First-principles data

According to r2SCAN, the (101̄) facet of Hf₅NbN₆ [C2/m] has a surface energy per unit area of 1.6 J m-2. At the r2SCAN level, the (111) facet of DyFe₂SiC [Cmcm] shows a surface energy per unit area of 2.1 J m-2. At the r2SCAN level, the (110) facet of Ta₃Al [Cmcm] shows a surface energy per unit area of 2.4 J m-2. According to r2SCAN+rVV10, the (331) surface of HfRhCu2 [F-43m] has a surface energy per unit area of 2.1 J m-2.